Simulation summary

Q: What does optB88-vdW on rev-vdW-DF2 geometries give for an ordered monolayer of C6H6O (R-OH → RO* + H*, R = phenyl, H* on a surface anion) on bare monoclinic ZrO2(-111) (remark: not checked against measurements; a small difference, which magnifies errors)?
A: The ΔE per added molecule (2.25 → 4.51 molecules/nm², ΔE < 0 favorable) is -1.2 eV.

Task: estimate the r2SCAN+rVV10 on rev-vdW-DF2 geometries result for an ordered monolayer of the carboxylic acid C7HF5O2 (R-COOH → RCOO* + ½ H2, R = pentafluorophenyl) on Ag(111) (clean surface) (remark: not checked against measurements; a small difference, which magnifies errors).
Answer: ΔE per added molecule (2.78 → 3.47 molecules/nm², ΔE < 0 favorable) -1.5 eV and ΔE per added molecule (3.47 → 3.97 molecules/nm², ΔE < 0 favorable) -1.5 eV

Task: estimate the rev-vdW-DF2 result for an ordered monolayer of the carboxylic acid C7H5F9O2 (R-COOH → RCOO* + ½ H2, R = 1H,1H,2H,2H-perfluorohexyl) on Ta(110) (clean surface) (remark: not checked against measurements; a small difference, which magnifies errors; at one density or more, a carboxylate has bent over, and binds through its carbon too).
Answer: ΔE per added molecule (2.61 → 3.26 molecules/nm², ΔE < 0 favorable) -5.0 eV and ΔE per added molecule (3.26 → 3.72 molecules/nm², ΔE < 0 favorable) -2.4 eV

Task: estimate the rev-vdW-DF2 result for an ordered monolayer of the phosphonic acid C4H11O3P (R-PO(OH)2 → RPO3H* + H*, R = butyl, H* on a surface anion) on bare rutile SnO2(110) (remark: not checked against measurements; sensitive to the slab's thickness; a small difference, which magnifies errors; at one density or more, a proton has passed between the heads, so the equation gives their average form; at one density or more, protons moved, so the layer isn't quite the equation's product).
Answer: ΔE per added molecule (2.33 → 3.11 molecules/nm², ΔE < 0 favorable) -2.1 eV

Task: estimate the rev-vdW-DF2 result for an ordered monolayer of the carboxylic acid C19H38O2 (R-COOH → RCOO* + ½ H2, R = octadecyl) on Pt(111) (clean surface) (remark: not checked against measurements; a small difference, which magnifies errors).
Answer: ΔE per added molecule (3.75 → 4.28 molecules/nm², ΔE < 0 favorable) -2.2 eV and ΔE per added molecule (4.28 → 5.00 molecules/nm², ΔE < 0 favorable) -1.1 eV